Calculations on a Pca2_1 ZrO2 (010) slab in vacuum (2 cation layers) (polar axis ∥ c, double-sided H2O adsorption at 2 per 27 Å² per face) with r²SCAN+rVV10 (remark: not checked against measurements) yield an effective coordination number in cation layer 1 (counted from the surface, mean of both faces) of 6.7.
With r²SCAN+rVV10, we obtain for a suspended 5-cation-layer-thick membrane cut parallel to the (110) plane of polar orthorhombic HfO2 (Pmn2_1) (ε_∥ = +1.5% (biaxial), both faces clean, (hkl) in the 3.4 × 5.1 × 3.8 Å setting) (remark: not checked against measurements) an effective coordination number in cation layer 1 (counted from the surface, mean of both faces) of 5.3, an effective coordination number in cation layer 2 (counted from the surface, mean of both faces) of 6.75 and an effective coordination number in cation layer 3 (counted from the surface, mean of both faces) of 6.7.
With r²SCAN+rVV10, we obtain for a substrate-free Hf0.5Zr0.5O2 film 8 cation layers thick, cut parallel to the (100) plane of the tetragonal P42/nmc crystal (orientation referred to a 3.6 Å × 3.6 Å × 5.2 Å cell, cation planes alternately Hf and Zr, 1 surface O per 37 Å² on each face replaced with 2 F apiece) (remark: not checked against measurements; it may have no barrier to the lower form; only metastable) an effective coordination number in cation layer 1 (counted from the surface, mean of both faces) of 5.7, an effective coordination number in cation layer 2 (counted from the surface, mean of both faces) of 7.0, an effective coordination number in cation layer 3 (counted from the surface, mean of both faces) of 6.5 and an effective coordination number in cation layer 4 (counted from the surface, mean of both faces) of 6.7.